{"formula": "Ga5CoY", "sg": "P4/mmm", "case": "+2.25% biaxial strain in the (001) plane, other dimensions held", "xc": "vdW-DF-cx", "density of states N(E) averaged over approximately EF ± 0.2 eV [states/eV per atom]": 0.301}
{"formula": "CuRuMg2", "sg": "P4/mmm", "xc": "HSE06", "density of states N(E) averaged over approximately EF ± 0.2 eV [states/eV per atom]": 0.309, "Fermi velocity averaged over the Fermi surface [10⁵ m/s]": 6.006}